Calculated properties

compound; space group; case; method; computed direct band gap [eV]
scheelite-type CsTcO4; I41/a; (001) surface, 13.9 Å film; HSE12s; 5.395